Computed values

Compound  Space group  Case  Theory  Remark  Result
niobium carbide (NbC)  Fm$\bar{3}$m, cubic  Mn replacing C  PBEsol on r²SCAN geometries  not checked against measurements; the ideal crystal is unstable in this method  Mn impurity formation energy, referenced to bulk Mn and diamond 4.29 eV
α-cristobalite SiO2(101) with 4.9 single silanols per nm²  -  band of the bend of OH bonded to Si (the lower in wavenumber of 2 such; 2 modes per cell) at the reacting site before the step O-Ru(C5H5)* + HCOOH → O-Ru(O2CH)* + CpH (earlier: RuCp2 binds at O-H and loses Cp as CpH), 1.6 nm² cell  rev-vdW-DF2  such values missed their lab check in r2SCAN+rVV10  intensity-weighted band center in the harmonic approximation 979 cm^-1
bare (010)-oriented β-Ga2O3 surface  -  C atom (in C2H5; bonded to 2 H and C, and to Ga of the surface) of reacted AlEt3 (split into C4H10Al (on Ga and O) and C2H5 (on Ga)), 0.73 nm⁻² coverage  r²SCAN ΔSCF on r²SCAN+rVV10 geometries  its lab check passed, but had no case like this; the surface is metastable, as it has a lower form; other products may be lower  C 1s BE (vs. E_vac of the adsorbate-free surface, one-point calibration to experiment) 289.40 eV
cubic Ni3Al  Pm-3m  Cu3Au-type (L1_2), tensile loading in the [100] direction, zero transverse and shear stresses  DFT-PBEsol  -  [010] lateral strain at a longitudinal tensile strain of 1% -0.4 %; [010] lateral strain at a longitudinal tensile strain of 2.5% -0.9 %; [010] lateral strain at a longitudinal tensile strain of 5% -1.7 %; [010] lateral strain at a longitudinal tensile strain of 7.5% -2.4 %; [010] lateral strain at a longitudinal tensile strain of 10% -3.0 %
4H-SiC  -  complex of vanadium at the Si position and a native C interstitial, 4H polytype, charge +1, C3v symmetry, local vibrational mode: the only one, mainly a stretch of C-C  HSE06 at r²SCAN's lattice  the ground state's spin is unsure  ω_harm 1627 cm^-1
hydroxylated bixbyite In2O3(111), with 3.4 bridging OH per nm²  -  reaction O-SnI3* + H2O → O-SnI2(OH)* + HI (co-reactant's ligand exchange; following O-H* + SnI4 → O-SnI3* + HI; the grafted Sn is bonded to one O and one OH of the surface), 1.78 nm² cell  ωB97M-V//r²SCAN+rVV10  r2SCAN+rVV10 missed its lab check on barriers; a higher saddle may lie on the way; a lower path may exist; the barrier may be largely the molecule's release from another site  E_a from the adsorbed state 1.55 eV; energy of the transition state above the separated reactants 0.49 eV; reverse activation energy from the adsorbed products 0.19 eV; overall activation energy, largest rise from any state to a later one, with desorption included 1.84 eV
free-standing (101) slab of polar orthorhombic (Pca21) HfO2 with 6 cation layers  -  c as polar axis, positive polar surface functionalized with OH⁻ and negative one with H⁺, areal density 1 per 36 Å² each  one-shot HSE06 on r²SCAN+rVV10 orbitals and geometries  not checked against measurements; the bare film is only metastable  adsorption energy ΔE_ads of H2O on the bare slab, normalized per pair of surface charges added (negative if stabilizing) -3.089 eV
formation of AlI2* and I* from AlI3* on the Al/Sc-terminated Al3Sc(111) slab with N(CH3)2 preadsorbed at a surface density of 4.3 nm⁻²  -  surface cell area 1.16 nm²  optB88-vdW//rev-vdW-DF2  the same calculation in rev-vdW-DF2 missed its lab check on clean surfaces' barriers; an adsorbed state may be short-lived; the layer rearranges into a higher form than its reference, and a lower one may exist  transition-state energy relative to the adsorbed reactant 0.68 eV
monoclinic ZrO2  P2_1/c  (Ca(Zr)–Nb(Zr)) defect complex, most stable geometry for each charge state  DFT-r2SCAN  the supercell may bias an open shell's anisotropy; not checked against measurements  minimum principal component of the elastic dipole tensor, charge state -2, Fermi level at the valence band maximum (positive for expansion) 2.1 eV; middle eigenvalue of the elastic dipole tensor, charge state -2, E_F at the valence band maximum (positive for lattice expansion) 5.1 eV; highest elastic dipole principal value for the defect with charge -2, Fermi level at the top of the valence band (expansion positive) 13.0 eV
NH decomposition (NH* → H* + N*) over Rh(211) already covered by 9.4 NH per nm²  -  surface cell area 1.07 nm²  rev-vdW-DF2  -  TS N···H distance (bond cleavage) 1.43 Å; magnitude of the imaginary vibrational wavenumber at the saddle point, slab kept rigid 927 cm^-1; net atomic Bader charges summed over the adsorbate in the transition state -0.59 e; zero-point energy correction to the forward activation energy -0.16 eV
monoclinic Al7BN8  Cm  Li(B), alloy with an ordered atomic arrangement  DFT-r2SCAN  -  r_min(Li–N), charge state q = +4 1.91 Å; distance of the Li atom from the lattice site, charge +4 1.18 Å; r_min(Li–N), charge state q = -1 2.01 Å; distance of the Li atom from the lattice site, charge -1 0.24 Å; r_min(Li–N), charge state q = -2 2.03 Å; distance of the Li atom from the lattice site, charge -2 0.07 Å
reactant complex of the gas-phase protolysis Si(CH3)3(N(CH3)2) + CH3CH2OH → Si(CH3)3(OCH2CH3) + HN(CH3)2  -  spin multiplicity 1  ωB97M-V//ωB97X-D3(BJ)  not checked against measurements  H(298 K) − ΣH(free reactants, 298 K) -29.1 kJ/mol
amorphous In-Ga-Zn oxide (In:Ga:Zn = 1:3:6)  -  Zn atom (bonded to 4 O; 2.29 Å from the defect) at an O vacancy with one H 4.2 Å away (charge -1; as H on metal; the missing O was bonded to 1 Ga and 3 Zn; the metals nearest to the vacant site are Zn at 1.4 Å, Zn at 1.4 Å, Zn at 1.6 Å, Zn at 3.4 Å and Zn at 3.4 Å)  DFT-r2SCAN  such values missed their lab check; a learned potential made the glass; metals trap two of the electrons, and in HSE06 such forms are almost never as stable as charge +1  ⁶⁷Zn quadrupole coupling C_Q (eQV_zz/h) 18.5 MHz; quadrupolar asymmetry parameter η_Q 0.53
unmodified TiN (100) surface  -  ordered monolayer of the alcohol C4H10O (R-OH → RO* + ½ H2, R = butyl), surface density 3.2 molecules per nm², 2 in each cell  rev-vdW-DF2  this kind of calculation missed its lab check  monolayer thickness (top atom of the uncoated surface to top atom of the molecules, excluding H) 3.8 Å
borosilicate glass (BSG) with 4 B atoms per 15 Si atoms (Si30B8O72 cell)  -  one triplet O2 molecule, at one cell's bottleneck, in a ring of 8 Si, 2 B and 10 O atoms, centred 1.85 Å from the nearest atom of the undisturbed glass, closest contact O to O 2.44 Å  PBE0-D3(BJ) on r²SCAN+rVV10 geometries  not checked against measurements; the glass is a bond-switching model; the search can miss sites where the gas takes an electron or reacts  permeation activation energy E_P (maximum along the most favorable pathway through the glass, measured from the free gas) 0.94 eV; energy barrier for diffusion along the easiest path through the glass (highest point minus lowest-energy site) 1.16 eV
hexagonal La2O3  -  (Y(La)–O(i)) defect complex, net charge -2, at the O lattice position having 4 La atoms 2.37 to 2.45 Å away  DFT-r2SCAN  -  Bader effective charge of an individual O atom at a distance of 1.1 Å from the defect center -1.33 e; Bader effective charge of an individual La atom at a distance of 1.6 Å from the defect center 2.07 e; Bader effective charge of an individual O atom at a distance of 1.9 Å from the defect center -1.38 e; Bader effective charge of an individual La atom at a distance of 2.6 Å from the defect center 2.09 e; Bader effective charge of an individual La atom at a distance of 2.7 Å from the defect center 2.05 e; Bader effective charge of an individual O atom at a distance of 3.1 Å from the defect center -1.39 e
glassy Si2N2O  -  reaction Si-N + H2S → Si-SH + H-N of one molecule with one Si-N bond, lowest value found among bonds of this type  rev-vdW-DF2 on r²SCAN+rVV10 geometries  barely checked against measurements; a learned potential made the glass; probably about 0.2 eV too low, to judge by coupled cluster on molecules; the attacked bond doesn't fully break  ΔE‡ (relative to the separated gas molecule and glass) 1.17 eV
the reaction AlH3(N(CH3)3)* → AlH3* + N(CH3)3* on Ru(0001) precovered with 5.9 Cl per nm²  -  1.02 nm² cell  rev-vdW-DF2  this method missed its lab check on clean surfaces' barriers; the barrier may be too high, as the path starts above the reactants' lowest state  transition-state energy relative to the adsorbed reactant 1.65 eV; energy of the activated complex relative to the reactant in the gas phase -1.83 eV; transition-state destabilization relative to the clean surface, both energies referenced to the gas (positive = less stable) 0.96 eV
clean (101) face of TiO2 in the anatase structure  -  surface Ti atom (bonded to 5 O, and to N of the adsorbate; 0.7 Å below the adsorbate-free surface's top heavy atom; one of 2 alike) beside intact adsorbed SiMe2(NMe2)2, 0.86 nm⁻² coverage  HSE06 ΔSCF on r²SCAN+rVV10 geometries  its lab check passed, but had no case like this; its calibration, in a metal, may not carry over; less sure, as electrons probably drifted into a level that the hole pulls down; less sure for a transition metal in a compound  Ti 2p3/2 BE (vs. E_vac of the adsorbate-free surface, one-point calibration to experiment) 463.57 eV
orthorhombic PdSi  Pnma  freestanding 1.23-nm-thick (001)-oriented thin film, 16-atomic-layer slab, both surfaces Si-terminated, unrelaxed spacing of 0.73 Å to the subsurface Pd layer, T = 300 K, transport along [010]  RPBE on rescaled r²SCAN geometries  not checked against measurements  ballistic conductance per unit width at E − E_F = -0.2 eV 8.10 G₀/nm; ballistic conductance per unit width at E − E_F = -0.1 eV 8.33 G₀/nm; ballistic conductance per unit width at E − E_F = +0.1 eV 8.87 G₀/nm; ballistic conductance per unit width at E − E_F = +0.2 eV 7.90 G₀/nm
α-Al2O3  -  Sc(Al), charge +1, spin 1/2, about C1 symmetry, nucleus: O with 4 Al at 1.89 to 2.07 Å, 2.39 Å from the atom with the most spin  DFT-HSE06  -  oxygen-17 hyperfine interaction tensor eigenvalue closest to zero 12.0 MHz; ¹⁷O principal hyperfine coupling constant (middle by magnitude) 12.1 MHz; principal component of A(¹⁷O) with the largest absolute value -123 MHz; core contribution to the ¹⁷O Fermi contact term 37.7 MHz
interstitial Cd in amorphous Si3N4  -  charge state +2, averaged over the lowest-energy site in each cell  DFT-r2SCAN  a learned potential made the glass; the guest binds to a flaw of the glass in some cells  Bader effective charge of Cd, positive for electron loss 1.14 e; total magnetic moment 0.0 Bohr magnetons
Sb2Te3  -  Te PKA, tetradymite structure, primary knock-on with 3 Sb bonds, 140 atoms at 0 K, r2SCAN+rVV10 cell, initial momentum along [0.68 -1 0.32 0.05], 28° from the nearest bonded neighbour, 1.2 Å impact parameter on the Te atom 4.1 Å ahead  r²SCAN molecular dynamics  not checked against measurements  stored energy E_stored of the relaxed displacement damage from a primary knock-on atom of 18.8 eV 3.39 eV; stored energy E_stored of the relaxed displacement damage from a primary knock-on atom of 20.6 eV 3.32 eV
the aqueous cleavage of the Si-Si bond of Si(SiH3)(OH)2-SiH3 (a cluster model of silicon) by water  -  no further explicit waters, etchant at 1 mol/L, direct path with no adduct  B3LYP-D4/C-PCM  this method missed its lab check  free-energy increase ΔG at 25 °C between the two states identified by ωB97M-V as setting the barrier 154.2 kJ/mol